TmAgPo2 (P-3m1) | r²SCAN+rVV10 | bulk modulus 53 GPa